{"compound": "oxygen vacancy with incorporated sulfur near the interface between amorphous SiO2 and the amorphous InGaZnO4 beneath it", "system": "1.6 Å into the a-SiO2 from interface 1", "method": "DFT-HSE06", "remark": "one site in one model; a nearby site is lower; a lower state of another sort isn't counted; not checked against measurements", "E_b(S) at constant q = +1 (vs. free S atom, E_b > 0 means bound) [eV]": 4.24}